crystal	space group	system	functional	result
wurtzite MgTe	P6_3mc, hexagonal	temperature: 300	Boltzmann equation in PET-MAD, on a structure that the potential relaxed and DFT didn't	direction-averaged lattice thermal conductivity at 300 K from the phonon BTE with a machine-learning interatomic potential 14.12 W/(m K); highest principal lattice thermal conductivity at 300 K from the Peierls–Boltzmann equation with a machine-learned force field 16.61 W/(m K); lattice contribution to the thermal conductivity at 300 K, minimized over direction (Boltzmann equation, ML interatomic potential) 12.88 W/(m K); MLIP-based Boltzmann-transport lattice thermal conductivity anisotropy (highest/lowest direction) at 300 K 1.29; MLIP-BTE average κ_lat at 300 K with no isotope scattering 14.70 W/(m K); mean relative phonon linewidth at 300 K (BTE, machine-learning potential) 1.12 %
Mg3TeO6	R-3	temperature: 300, grain: 20	Boltzmann equation in PET-OMat, on a structure that the potential relaxed and DFT didn't	direction-averaged lattice thermal conductivity at 300 K from the phonon BTE with a machine-learning interatomic potential 6.23 W/(m K); highest principal lattice thermal conductivity at 300 K from the Peierls–Boltzmann equation with a machine-learned force field 6.23 W/(m K); lattice contribution to the thermal conductivity at 300 K, minimized over direction (Boltzmann equation, ML interatomic potential) 6.22 W/(m K); MLIP-based Boltzmann-transport lattice thermal conductivity anisotropy (highest/lowest direction) at 300 K 1.00; MLIP-BTE average κ_lat at 300 K with no isotope scattering 6.29 W/(m K); mean relative phonon linewidth at 300 K (BTE, machine-learning potential) 2.03 %
defect chalcopyrite ZnGa2Te4	I-4, tetragonal	temperature: 300	Boltzmann equation in PET-MAD, on a structure that the potential relaxed and DFT didn't	direction-averaged lattice thermal conductivity at 300 K from the phonon BTE with a machine-learning interatomic potential 6.12 W/(m K); highest principal lattice thermal conductivity at 300 K from the Peierls–Boltzmann equation with a machine-learned force field 6.82 W/(m K); lattice contribution to the thermal conductivity at 300 K, minimized over direction (Boltzmann equation, ML interatomic potential) 5.77 W/(m K); MLIP-based Boltzmann-transport lattice thermal conductivity anisotropy (highest/lowest direction) at 300 K 1.18; MLIP-BTE average κ_lat at 300 K with no isotope scattering 6.30 W/(m K); mean relative phonon linewidth at 300 K (BTE, machine-learning potential) 0.75 %
Mg3ZnTe4	P-43m, cubic	temperature: 300	Boltzmann equation in PET-MAD, on a structure that the potential relaxed and DFT didn't	direction-averaged lattice thermal conductivity at 300 K from the phonon BTE with a machine-learning interatomic potential 12.82 W/(m K); highest principal lattice thermal conductivity at 300 K from the Peierls–Boltzmann equation with a machine-learned force field 12.82 W/(m K); lattice contribution to the thermal conductivity at 300 K, minimized over direction (Boltzmann equation, ML interatomic potential) 12.82 W/(m K); MLIP-based Boltzmann-transport lattice thermal conductivity anisotropy (highest/lowest direction) at 300 K 1.00; MLIP-BTE average κ_lat at 300 K with no isotope scattering 13.39 W/(m K); relative coherence contribution to the lattice thermal conductivity at 300 K (BTE, machine-learned potential) 1.13 %